Simulation summary

an As vacancy near the interface of Al2O3 on Ga-terminated GaAs(001) (1.7 Å into the GaAs from interface 1, the upper cation-terminated (001) face of GaAs against Al2O3) was studied in r²SCAN (remark: one site in one model; includes a wider rearrangement of the stack; the same calculation in HSE06 missed its lab check), where its +1/-1 CTL relative to the GaAs VBM equals 0.68 eV.
Within HSE06, interstitial H near the HfO2/GaAs(110) interface (1.9 Å into the GaAs from interface 2, the lower (110) face of GaAs against HfO2, bonded to 1 As + 1 Ga at charge +1, bonded to 1 Ga at charge -1) (remark: one site in one model; a metastable level; includes a wider rearrangement of the stack; not converged with the cell's size; this method missed its lab check) is found to have a 0/-1 CTL relative to the GaAs VBM of 0.01 eV, a trap level (0/-1) below E_C of GaAs of 1.24 eV, a defect level (0/-1) above E_V of a-HfO2 of 3.13 eV and an E_CBM(a-HfO2) − ε(0/-1) of 2.42 eV.